PBEsol run on LaCS (C2/m) finished: relative permittivity ε_r (electronic contribution, averaged over directions) = 7.127, directionally averaged long-wavelength refractive index = 2.670
r2SCAN+D3(BJ)-ATM run on Lu₂Al₂GaN₅ (R3̄m), -3.6% uniaxial strain along [1-100], other dimensions held finished: relative permittivity ε_r (electronic contribution, averaged over directions) = 7.090, directionally averaged long-wavelength refractive index = 2.663
PBEsol run on KYSeS (C2/m) (remark: doubtful: it relaxed to a cell whose proportions differ from the given one's by over 8%) finished: relative permittivity ε_r (electronic contribution, averaged over directions) = 5.272, directionally averaged long-wavelength refractive index = 2.296
PBEsol run on Ca2SnSe2S (Imm2) (remark: doubtful) finished: relative permittivity ε_r (electronic contribution, averaged over directions) = 10.38, directionally averaged long-wavelength refractive index = 3.221
r²SCAN run on Ca₂Au₂SeTeF₂ (P4mm) (remark: doubtful) finished: relative permittivity ε_r (electronic contribution, averaged over directions) = 7.391, directionally averaged long-wavelength refractive index = 2.719
PBEsol run on Al₅PAs₃Sb (Imm2) (remark: doubtful) finished: relative permittivity ε_r (electronic contribution, averaged over directions) = 9.873, directionally averaged long-wavelength refractive index = 3.142
r2SCAN+D3(BJ)-ATM run on Rb₃AuC₄N₄ (R3c) finished: relative permittivity ε_r (electronic contribution, averaged over directions) = 2.531, directionally averaged long-wavelength refractive index = 1.591, n_e − n_o = -0.009
PBEsol run on ordered Cd₀.₇₅Hg₀.₂₅F₂ (Pm) finished: relative permittivity ε_r (electronic contribution, averaged over directions) = 3.424, directionally averaged long-wavelength refractive index = 1.851
PBEsol run on Zn₄GeSe₅ (I4) (remark: doubtful) finished: relative permittivity ε_r (electronic contribution, averaged over directions) = 16.51, directionally averaged long-wavelength refractive index = 4.063
AK13 run on NaCaLuH₆ (P6̄) finished: relative permittivity ε_r (electronic contribution, averaged over directions) = 3.356, directionally averaged long-wavelength refractive index = 1.832, n_e − n_o = 0.066
r²SCAN run on NaBeP (P4/nmm) finished: relative permittivity ε_r (electronic contribution, averaged over directions) = 6.659, directionally averaged long-wavelength refractive index = 2.580
r2SCAN+D3(BJ) run on Ba₄MgS₅ (R3̄m) finished: relative permittivity ε_r (electronic contribution, averaged over directions) = 4.680, directionally averaged long-wavelength refractive index = 2.163, n_e − n_o = 0.006
PBEsol run on VIrGe (F4̄3m) (remark: doubtful) finished: relative permittivity ε_r (electronic contribution, averaged over directions) = 30.66, directionally averaged long-wavelength refractive index = 5.538
LDA+U run on BaSrZnMoO₆ (F4̄3m) finished: relative permittivity ε_r (electronic contribution, averaged over directions) = 5.068, directionally averaged long-wavelength refractive index = 2.251, n_e − n_o = 0.000
PBEsol run on CdHgC₄N₄Se₃S (P1) finished: relative permittivity ε_r (electronic contribution, averaged over directions) = 3.603, directionally averaged long-wavelength refractive index = 1.898
r2SCAN+D3(BJ)-ATM run on Cs2GeF2Cl4 (I4/mmm) finished: relative permittivity ε_r (electronic contribution, averaged over directions) = 2.499, directionally averaged long-wavelength refractive index = 1.581, n_e − n_o = -0.059
r²SCAN run on Sr₄SiGeO₈ (F222) finished: relative permittivity ε_r (electronic contribution, averaged over directions) = 2.977, directionally averaged long-wavelength refractive index = 1.725
EV93 run on Li₂InAlS₄ (I4̄) finished: relative permittivity ε_r (electronic contribution, averaged over directions) = 4.227, directionally averaged long-wavelength refractive index = 2.056, n_e − n_o = 0.051
PBEsol run on Ba2AgCuTe2F2 (P-4m2) finished: relative permittivity ε_r (electronic contribution, averaged over directions) = 6.813, directionally averaged long-wavelength refractive index = 2.610
r²SCAN run on MgZn₃STe₃ (Pmm2) finished: relative permittivity ε_r (electronic contribution, averaged over directions) = 6.618, directionally averaged long-wavelength refractive index = 2.573
PBEsol run on MgHfIrAl (F-43m) finished: relative permittivity ε_r (electronic contribution, averaged over directions) = 18.22, directionally averaged long-wavelength refractive index = 4.269, n_e − n_o = 0.000
EV93 run on LiIBr2 (C2/m) (remark: doubtful) finished: relative permittivity ε_r (electronic contribution, averaged over directions) = 4.529, directionally averaged long-wavelength refractive index = 2.128
PBEsol run on GaAlB2P4 (Amm2) (remark: doubtful) finished: relative permittivity ε_r (electronic contribution, averaged over directions) = 10.77, directionally averaged long-wavelength refractive index = 3.282
PBEsol run on Mg3Cd2HgS6 (P3m1) (remark: doubtful) finished: relative permittivity ε_r (electronic contribution, averaged over directions) = 5.593, average lattice thermal conductivity at 300 K = 4.843 W/mK, κ_L perpendicular to c at 300 K = 6.467 W/mK, c-axis lattice thermal conductivity at 300 K = 1.596 W/mK, isotropic average of the lattice thermal conductivity tensor at 300 K in the absence of isotopic disorder = 4.989 W/mK, directionally averaged long-wavelength refractive index = 2.365
r²SCAN run on K3NaC4N4 (Pm) finished: relative permittivity ε_r (electronic contribution, averaged over directions) = 1.572, directionally averaged long-wavelength refractive index = 1.254
r2SCAN+D4 run on LaLuS2F2 (C2/m) finished: relative permittivity ε_r (electronic contribution, averaged over directions) = 5.311, directionally averaged long-wavelength refractive index = 2.304
r2SCAN+D3(BJ)-ATM run on BiYF6 (Fm-3m) finished: relative permittivity ε_r (electronic contribution, averaged over directions) = 2.133, directionally averaged long-wavelength refractive index = 1.460, n_e − n_o = 0.000
r2SCAN+D4 run on ordered Ba₀.₈Ca₀.₂Te (I4/mmm) finished: relative permittivity ε_r (electronic contribution, averaged over directions) = 5.431, directionally averaged long-wavelength refractive index = 2.330
r²SCAN run on HfRhP (F4̄3m) (remark: doubtful) finished: relative permittivity ε_r (electronic contribution, averaged over directions) = 14.60, directionally averaged long-wavelength refractive index = 3.821
PBEsol run on NaRa2O6Cl (Fm-3m) (remark: doubtful) finished: relative permittivity ε_r (electronic contribution, averaged over directions) = 4.064, directionally averaged long-wavelength refractive index = 2.016
SG4 run on beta-TaNO, +0.8% biaxial strain in the (010) plane finished: relative permittivity ε_r (electronic contribution, averaged over directions) = 8.828, directionally averaged long-wavelength refractive index = 2.971
AM05 run on Mg₂GaBiO₆ (R3) finished: relative permittivity ε_r (electronic contribution, averaged over directions) = 5.035, directionally averaged long-wavelength refractive index = 2.244